crystal & symmetry & case & method & remark & result \\
\hline
adsorbed Rh cluster of 2 atoms on alpha-cristobalite SiO2 (101) having 4.9 NH2 sites per nm² & - & lowest in energy among the heaped or upright isomers & r2SCAN+rVV10 & the surface is metastable, as it has a lower form & shortest Rh-Rh distance within the cluster 2.31 Å; shortest distance to a surface N atom 2.09 Å; net Bader charge on the cluster -0.13 e; net Hirshfeld spin moment on the cluster 2.0 μB; adhesion energy against the free cluster frozen in this shape (positive if bound) 2.33 eV \\
hydroxylated monoclinic HfO2(001), with 7.6 bridging OH per nm², after adding 7.6 HF per nm² & - & one impact of a neutral 25 eV Ar atom, incident along the normal, aimed at a point 0.1 Å from the highest Hf atom, on a line that passes 0.70 Å from F at the top and 1.99 Å from H at the top, slab at 0 K, depths below the host's highest atom, negative above it & r2SCAN molecular dynamics & the total energy wasn't well conserved; one trajectory, not a mean & gain in potential energy (at 447.1 fs) 7.81 eV \\
reaction Ti(N(CH3)2)3(Cp)* + H* → Ti(N(CH3)2)3* + CpH* on Si-terminated C54-TiSi2(111) precovered with 13.2 H per nm² & - & slab area 1.82 × 10⁻¹⁴ cm² per cell & RPBE//rev-vdW-DF2 & the layer has a lower arrangement that the search missed; the surface itself rearranges; the layer rearranges into a lower form than its reference; the search may have missed a lower arrangement of the layer; may include a further rebuilding of the surface; the clean surface's value is doubtful; the barrier may be too low, as DFT didn't follow the whole path; only an estimate, as no saddle converged; it binds differently on the clean surface; the clean surface's cell may differ in width & energy of the transition state less that on the clean surface, both relative to the gas -0.54 eV \\
gas-phase electron-impact dissociative ionization MgH(NiPr2) + e⁻ → NiPr2⁺ (rearranged) + MgH + 2e⁻ & - & - & B2GP-PLYP-D3(BJ)//ωB97X-D3(BJ) & not checked against measurements & thermochemical threshold energy at 0 K 7.71 eV \\
elemental silicon-I & - & Au_Si–S_Si, charge +1, spin 1, about C3v symmetry, nucleus: Si with 4 Si at 2.35 to 2.36 Å, 5.9 Å from the atom with the most spin, mean of 3 alike & r2SCAN on HSE06 geometries & the ground state is unsure; the isotropic part lacks core polarization & isotropic ²⁹Si hyperfine coupling a -6.76 MHz; axial ²⁹Si hyperfine coupling b (A∥ = a + 2b) -1.45 MHz \\
initially bare α-Al2O3(0001), after replacing 5.1 O per nm² by S & - & reaction O(surface) + H2S(g) → S(surface) + H2O(g), 1.37 nm² cell & RPBE//r2SCAN+rVV10 & not checked against measurements; a rebuilt layer, which a real surface needn't reach & mean reaction energy (from zero up to this coverage) 0.32 eV; mean reaction energy (from 2.9 per nm² up to this coverage) 0.60 eV \\
InGaZnO4 & - & recoiling O atom, layered, Ga/Zn-ordered structure, axes b < a < c, bonded to 2 Ga and 2 Zn, 182-atom cell at 0 K, kicked along [0.54 1 0.46], 52° from pointing at a bonded neighbour, on a line that passes 1.1 Å from the In atom 4.6 Å ahead, one trajectory after a recoil of 14.3 eV & PBEsol on r2SCAN geometries & not checked against measurements; may be off, as a trajectory didn't conserve energy well; may depend on the k-points and the cell's size & potential energy over the perfect crystal's (at the trajectory's highest frame) 9.80 eV \\
reaction Mo(C6H6)2(g) + 4 SiHCl3(g) → MoSi2(s) + 2 C6H6(g) + 2 SiCl4(g) + 4 HCl(g) & - & - & rev-vdW-DF2 & this method missed its lab check, putting depositions too far uphill & electronic reaction energy 0.08 eV \\
anatase TiO2 & I41/amd & N on O's site next to Y on Ti's site, in its lowest form at each charge & DD-r2SCAN & the pair may not be bound; not checked against measurements & lowest principal value of the elastic dipole (positive if it expands the crystal) (charge -2, Fermi level at the valence band top) 21.0 eV; middle principal value of the elastic dipole (positive if it expands the crystal) (charge -2, Fermi level at the valence band top) 26.9 eV; highest principal value of the elastic dipole (positive if it expands the crystal) (charge -2, Fermi level at the valence band top) 29.9 eV \\
gas-phase dissociation Ni(vtms)(CO)3⁻ (rearranged) → Ni(vtms)(CO)2⁻ + CO & - & vtms: vinyltrimethylsilane & ωB97M-V//ωB97X-D3(BJ) & not checked against measurements; the double hybrid and the other functionals disagree & dissociation energy at 0 K 0.28 eV \\
fluorite calcium difluoride & - & point defect Au_i & HSE06 & a lower state may be missing; the guest may have taken a host atom's site; spin-orbit coupling matters here, and is left out; less sure for a partly filled d or f shell; the host's gap may be too narrow; this method missed its lab check & transition level above valence band (+2/+1) 2.34 eV; transition level below conduction band (+2/+1) 7.10 eV; transition level above valence band (+1/-1) 5.85 eV; transition level below conduction band (+1/-1) 3.59 eV \\
ALD surface step (CH3)2NNH2* + O* → CH3N(CH2)NH2* + OH* on Ru(0001) with 9.8 nm⁻² of preadsorbed O & - & slab area 1.02 × 10⁻¹⁴ cm² per cell & optB88-vdW//rev-vdW-DF2 & the same calculation in rev-vdW-DF2 missed its lab check on clean surfaces' barriers & activation barrier from the separately adsorbed reactants 1.23 eV; energy of the transition state less that on the clean surface, both relative to the gas 0.46 eV \\
non-crystalline In-Ga oxide of metal composition In:Ga = 3:1 & - & O atom (bonded to 2 In and 1 Ga; 3.07 Å from the defect) at interstitial H (charge -1; as H on metal; nearest metals Ga at 1.6 Å, Ga at 2.9 Å, In at 2.9 Å, In at 3.0 Å and Ga at 3.2 Å) & r2SCAN & such values missed their lab check; a learned potential made the glass; usually not the lowest form at this charge & quadrupole coupling C_Q of ¹⁷O 5.33 MHz; field-gradient asymmetry η 0.48 \\
thermal ALD of ScSi on Sc/Si-terminated ScSi(010) (axes c < a < b) from ScCp2Cl, then Si2H6 & - & doses: 10 Pa for 2 s then 100 Pa for 10 s, with 5 s purges & a mean-field microkinetic model on optB88-vdW//rev-vdW-DF2 (worse than guessing on published processes) & this model missed its lab check; the model has no silicide that is richer in Si; the model has no sink for the precursor's carbon, so any that stays limits growth; no growth of ScSi, with solid SiC favoured; that may be false, as this functional puts deposition too far uphill; not yet steady & net Sc growth per cycle (300 °C) 0.00 atoms/nm² \\
pristine Pd(111) & - & ordered monolayer of the carboxylic acid C7H6O2 (R-COOH → RCOO* + ½ H2, R = phenyl) & optB88-vdW on rev-vdW-DF2 geometries & not checked against measurements; r2SCAN+rVV10's magnetism here may be an artefact; a small difference, which magnifies errors; at one density or more, without spin, though the layer may be magnetic & reaction energy per added molecule (on going from 4.36 to 5.09 per nm², negative if favourable) -1.2 eV \\
Rh(Me-amd)(CO)2 adsorbed on Rh(111) precovered with 10.2 Si per nm² & - & 1.57 nm² cell, Me-amd: N,N'-dimethylacetamidinate & rev-vdW-DF2 & the surface itself rearranges & net Bader charge on the adsorbate -0.92 e; work function change on adsorption -1.06 eV; highest harmonic wavenumber of the adsorbate 3065 cm-1 \\
GaN(10-10) surface with one NH2 on every surface Ga atom and one H on every surface N atom & - & etch step *Ga + *NH + HF(g) + NH3(g) → *Ga-F + *NH-H + NH3(g) (HF splitting its H-F bond over Ga and NH, with NH3 as the proton's relay), simulation box with 0.99 nm² in-plane area & rev-vdW-DF2//r2SCAN+rVV10 & not checked against measurements; a barrierless path may exist; a higher saddle may lie on the way; other bonds change too; the saddle covers only a later part of the step; the saddle covers only part of the step & reverse barrier (from an intermediate) 0.63 eV \\
ordered Hf0.5Zr0.5O2 & Pc, monoclinic & N_O–Y_Hf, polar orthorhombic phase, Hf and Zr in alternate (001) planes, charge +2, on the O site with 2 Zr at 2.04 to 2.16 Å and 1 Hf at 2.13 Å, atom: N with 2 O at 1.46 to 1.48 Å and 2 Zr at 2.12 to 2.28 Å, part of the defect & HSE06 ΔSCF on r2SCAN geometries & such values missed their lab check & core-level N 1s binding-energy shift (relative to N on O's site at charge -1) 6.34 eV \\
non-crystalline In-Ga oxide of metal composition In:Ga = 2:1 & - & O atom (bonded to 1 In and 2 Ga at 1.82 to 2.20 Å), undefected host, quenched structure no. 7 & HSE06 on r2SCAN geometries & such values missed their lab check; a learned potential made the glass & quadrupole coupling C_Q of ¹⁷O 5.05 MHz \\
amorphous In-Ga-Zn oxide (In:Ga:Zn = 5:1:6) & - & O atom (bonded to 2 In, 1 Ga and 1 Zn at 1.84 to 2.33 Å), defect-free, quenched sample 5 & r2SCAN & such values missed their lab check; a learned potential made the glass & quadrupole coupling C_Q of ¹⁷O 3.79 MHz; field-gradient asymmetry η 0.20 \\
MoOCl3(ads) → MoOCl2(ads) + Cl(ads) on Mo(110) at a C2H5 precoverage of 3.6 nm⁻² & - & slab area 1.12 × 10⁻¹⁴ cm² per cell & optB88-vdW//rev-vdW-DF2 & the same calculation in rev-vdW-DF2 missed its lab check on clean surfaces' barriers; the layer rearranges into a higher form than its reference, and a lower one may exist; further bonds break past the saddle & energy of the transition state relative to the gas-phase reactant -4.39 eV; energy of the transition state less that on the clean surface, both relative to the gas 0.71 eV \\
gas-phase abstraction by NH2 from Cu(iPr-amd), giving Cu(CH3CH(CH3)NC(CH2)NCH(CH3)CH3) and NH3 & - & iPr-amd: N,N'-diisopropylacetamidinate & PW6B95-D3(BJ)//ωB97X-D3(BJ) & the same calculation in ωB97M-V missed its lab check on activation energies & activation enthalpy at 298 K (from separated reactants, doublet path) -10.6 kJ/mol \\
La,V co-doped antipolar orthorhombic Pbca ZrO2 with 9.38% La and 9.38% V on the cation sites & - & fully relaxed, single Zr26La3V3O64 SQS & r2SCAN+rVV10 & - & effective coordination number of O 3.0; mean bond length of O 2.102 Å \\
wurtzite AlN & P63mc & Tc on Al's site, charge +1, spin 1/2, about Cs symmetry, nucleus: Tc with 4 N at 1.90 to 2.07 Å, part of the defect and with the most spin & PBEsol on HSE06 geometries & transition-metal guests' couplings missed their lab check; the orbital term is left out, and may be large & isotropic ⁹⁹Tc hyperfine coupling a -189 MHz; axial ⁹⁹Tc hyperfine coupling b (A∥ = a + 2b) 110 MHz \\